Calculated properties

Crystal & Space group & Theory & Remark & Formation energy [eV/atom] \\
\hline
LuInN2 & I41/amd & PET-OMAD-S (machine-learned potential) & - & -0.73 \\
Sc$_{2}$YAlO$_{6}$ (scandium yttrium aluminum oxide) & #148 & PBEsol & - & -3.40 \\
Ga$_{3}$AlN$_{3}$As & #156 & HSE06 & - & -0.41 \\
ordered MgTe$_{0.5}$S$_{0.5}$ & #8 & PET-MAD-S 1.6 (machine-learned potential) & - & -1.33 \\
Sr$_{4}$SnTe$_{5}$ (strontium tin telluride) & #166 & HSE06 & - & -1.60 \\
BeMn$_{3}$S$_{4}$ (beryllium manganese sulfide) & #8 & PBEsol & - & -0.65 \\
CdInPSe & #160 & RPA@r2SCAN & - & -0.50 \\
TaMoVCrC2 & P4mm & MACE-MPA-0 (machine-learned potential) & - & -0.31 \\
SrMgAu2Si2 & P-3m1 & r2SCAN+rVV10 & - & -0.52 \\
ZnNi2Sb & Fm-3m & r2SCAN & - & -0.08 \\
AlAuOSe & Cmme & rev-vdW-DF2 & doubtful: it includes the strain energy of another functional's geometry & -1.04 \\
LiRb2TeF & P4/mmm & SevenNet-l3i5 (machine-learned potential) & - & -1.51 \\